Relaxed structures from a DFT study of a neutral Se atom on As's site in clean GaAs(111)A-2×2

They can include metastable forms and reference structures, such as a clean host or a free molecule. Learned potentials proposed many of the starting structures, and made any amorphous part.

A slab (As59Ga57H9Se, net moment 1 μB), relaxed in r2SCAN+rVV10 with the first 33 atoms held:
126
Lattice="13.834 0 0 6.917 11.9806 0 0 0 27.5" pbc="T T F"
H 11.528 0 6
H 1.153 1.997 6
H 8.07 1.997 6
H 4.611 3.994 6
H 8.07 5.99 6
H 14.987 5.99 6
H 11.528 7.987 6
H 8.07 9.984 6
H 14.987 9.984 6
As 4.611 0 7.53
As 11.528 0 7.53
As 1.153 1.997 7.53
As 8.07 1.997 7.53
As 4.611 3.994 7.53
As 11.528 3.994 7.53
As 8.07 5.99 7.53
As 14.987 5.99 7.53
As 4.611 7.987 7.53
As 11.528 7.987 7.53
As 8.07 9.984 7.53
As 14.987 9.984 7.53
Ga 0 0 8.345
Ga 6.917 0 8.345
Ga 3.458 1.997 8.345
Ga 10.375 1.997 8.345
Ga 6.917 3.994 8.345
Ga 13.834 3.994 8.345
Ga 3.459 5.99 8.345
Ga 10.376 5.99 8.345
Ga 6.917 7.987 8.345
Ga 13.834 7.987 8.345
Ga 10.376 9.984 8.345
Ga 17.293 9.984 8.345
As -0.001 0 10.773
As 6.968 0.001 10.79
As 3.434 2.04 10.794
As 10.352 1.954 10.793
As 6.916 3.996 10.775
As 13.884 3.994 10.789
As 3.434 5.947 10.792
As 10.351 6.034 10.794
As 6.969 7.986 10.789
As 13.833 7.987 10.773
As 10.348 9.938 10.791
As 17.268 10.027 10.794
Ga 5.756 1.978 11.568
Ga 12.673 2.017 11.571
Ga 9.244 3.993 11.571
Ga 5.753 6.013 11.574
Ga 12.671 5.97 11.575
Ga 16.161 7.986 11.573
Ga 5.756 9.961 11.569
Ga 12.669 10.003 11.565
Ga 9.244 11.978 11.572
Ga 9.222 0.002 11.701
Ga 16.138 3.994 11.7
Ga 9.222 7.985 11.706
As 5.747 1.998 14.033
As 12.684 1.998 14.025
As 9.232 4.01 14.036
As 5.763 5.996 14.03
As 12.679 5.992 14.029
As 16.14 7.984 14.028
As 5.767 9.976 14.022
As 12.677 9.981 14.018
As 9.218 11.979 14.028
As 16.132 3.995 14.112
As 9.224 7.986 14.121
As 16.149 11.969 14.124
Ga 8.065 2.01 14.784
Ga 1.147 1.985 14.872
Ga 4.614 4.006 14.864
Ga 11.54 3.991 14.875
Ga 8.057 5.987 14.884
Ga 14.976 6.002 14.875
Ga 11.543 7.988 14.878
Ga 18.443 7.989 14.874
Ga 8.063 9.991 14.876
Ga 14.97 9.964 14.861
Ga 11.522 11.968 14.859
Ga 18.477 11.976 14.863
As 4.596 0.01 17.306
Se 8.08 2.011 17.312
As 14.978 1.995 17.31
As 4.605 3.983 17.298
As 11.527 4.013 17.32
As 8.098 5.989 17.323
As 14.985 5.991 17.315
As 4.613 7.984 17.322
As 11.522 7.976 17.31
As 8.071 9.98 17.317
As 14.999 9.979 17.298
As 18.436 11.976 17.293
Ga 13.823 7.99 18.121
Ga 20.743 11.976 18.122
Ga 3.438 2.009 18.184
Ga 13.844 3.991 18.191
Ga 6.877 4.077 18.187
Ga 3.453 5.98 18.182
Ga 6.926 7.978 18.19
Ga 10.378 9.964 18.181
Ga 17.297 9.99 18.182
Ga 13.797 11.912 18.192
Ga 10.485 2.012 18.263
Ga 10.383 5.986 18.259
As 7.177 0.025 20.636
As 6.933 3.986 20.631
As 13.83 7.982 20.61
As 6.912 11.972 20.611
As 10.225 1.759 20.665
Ga 5.644 1.882 20.699
Ga 12.578 2.14 20.712
As 3.282 2.243 20.658
As 14.105 3.994 20.666
As 17.124 5.74 20.658
Ga 12.56 5.832 20.719
Ga 5.654 6.111 20.71
As 10.222 6.233 20.695
As 7.178 7.969 20.669
Ga 16.311 7.989 20.71
As 10.222 9.725 20.661
Ga 19.497 9.824 20.711
Ga 12.584 10.122 20.703
As 17.137 10.237 20.656
Ga 9.391 11.97 20.71
Ga 9.4 3.994 21.248

A slab (As59Ga57H9Se, net moment 1 μB), relaxed in r2SCAN+rVV10 with the first 33 atoms held:
126
Lattice="13.834 0 0 6.917 11.9806 0 0 0 27.5" pbc="T T F"
H 11.528 0 6
H 1.153 1.997 6
H 8.07 1.997 6
H 4.611 3.994 6
H 8.07 5.99 6
H 14.987 5.99 6
H 11.528 7.987 6
H 8.07 9.984 6
H 14.987 9.984 6
As 4.611 0 7.53
As 11.528 0 7.53
As 1.153 1.997 7.53
As 8.07 1.997 7.53
As 4.611 3.994 7.53
As 11.528 3.994 7.53
As 8.07 5.99 7.53
As 14.987 5.99 7.53
As 4.611 7.987 7.53
As 11.528 7.987 7.53
As 8.07 9.984 7.53
As 14.987 9.984 7.53
Ga 0 0 8.345
Ga 6.917 0 8.345
Ga 3.458 1.997 8.345
Ga 10.375 1.997 8.345
Ga 6.917 3.994 8.345
Ga 13.834 3.994 8.345
Ga 3.459 5.99 8.345
Ga 10.376 5.99 8.345
Ga 6.917 7.987 8.345
Ga 13.834 7.987 8.345
Ga 10.376 9.984 8.345
Ga 17.293 9.984 8.345
As 0.005 0.001 10.772
As 6.95 0.003 10.796
As 3.433 2.041 10.791
As 10.359 1.972 10.799
As 6.913 4 10.773
As 13.885 3.996 10.788
As 3.435 5.945 10.791
As 10.351 6.035 10.791
As 6.971 7.982 10.787
As 13.829 7.982 10.772
As 10.347 9.938 10.791
As 17.277 10.011 10.799
Ga 2.333 -0.001 11.58
Ga 9.223 0.001 11.626
Ga 5.75 1.992 11.578
Ga 12.684 2.015 11.574
Ga 9.234 4.005 11.578
Ga 5.752 6.014 11.585
Ga 12.667 5.965 11.583
Ga 16.152 7.976 11.572
Ga 5.77 9.962 11.567
Ga 12.666 9.993 11.568
Ga 16.138 3.993 11.704
Ga 9.222 7.984 11.71
As 2.302 0 14.03
As 5.75 1.993 14.03
As 12.676 2.015 14.024
As 9.235 4.004 14.031
As 5.767 5.987 14.036
As 12.676 5.992 14.032
As 16.152 7.98 14.023
As 5.766 9.962 14.015
As 12.665 9.997 14.016
Se 9.221 0.005 14.121
As 16.135 3.995 14.111
As 9.223 7.983 14.12
Ga 4.599 0.002 14.893
Ga 1.147 1.987 14.883
Ga 8.012 2.102 14.935
Ga 4.614 4 14.891
Ga 11.53 4.004 14.908
Ga 8.061 5.983 14.909
Ga 14.972 5.997 14.883
Ga 4.617 7.976 14.893
Ga 11.541 7.989 14.889
Ga 14.926 9.889 14.909
Ga 8.068 9.991 14.884
Ga 18.565 11.973 14.913
As 4.6 0.004 17.328
As 11.504 0.014 17.321
As 14.979 1.999 17.312
As 4.615 3.992 17.317
As 11.526 4.003 17.342
As 8.083 5.981 17.341
As 14.984 5.993 17.312
As 4.614 7.978 17.328
As 11.516 7.979 17.313
As 8.066 9.98 17.314
As 14.99 9.998 17.323
As 8.087 1.999 17.351
Ga 13.82 7.988 18.111
Ga 20.743 11.977 18.111
Ga 6.91 0.011 18.186
Ga 3.444 2.012 18.182
Ga 6.919 3.999 18.172
Ga 13.841 3.997 18.187
Ga 17.281 5.975 18.182
Ga 6.931 7.977 18.189
Ga 10.37 9.969 18.178
Ga 17.3 9.984 18.175
Ga 10.384 2.025 18.255
Ga 10.375 5.984 18.252
As 13.822 0.003 20.593
As 6.927 3.996 20.638
As 13.824 7.993 20.593
As 17.134 10.242 20.644
As 7.172 0.02 20.656
As 10.222 1.762 20.685
Ga 5.654 1.886 20.709
As 3.286 2.246 20.654
Ga 12.563 2.154 20.707
As 14.103 3.998 20.657
As 17.122 5.746 20.655
Ga 12.56 5.837 20.708
Ga 5.656 6.108 20.71
As 10.221 6.237 20.689
As 7.175 7.974 20.664
Ga 16.305 7.994 20.702
As 10.215 9.73 20.653
Ga 19.497 9.831 20.7
Ga 12.577 10.14 20.7
Ga 9.388 11.977 20.702
Ga 9.394 3.999 21.221
